Simulation summary

At the PBE+D3(BJ) level, TiPd2Te4Se2 in P3m1 shows a calculated band gap of 0.00 eV.

At the PBE0 level, LiCuIBr in R3m shows a calculated band gap of 3.60 eV.

According to HSE06@PBE, Mg8S4Se3Te in P3m1 (biaxially strained by +2.25% in the (0001) plane, cell otherwise fixed) has a calculated band gap of 2.02 eV.

At the DFT-LDA level, NbVWS8 in Cm shows a calculated band gap of 0.00 eV.